First-principles data

compound; system; method; remark; length of the new Si-Br bond in the product [Å]
Si(111), with one H on each top Si atom; etch step (*Si)3SiBr + Br(g) → (*Si)2SiBr2 + *Si• (Br• breaking the Si-Si back bond), 1.15 nm² cell; r2SCAN+rVV10; its electronic state is in doubt; 2.31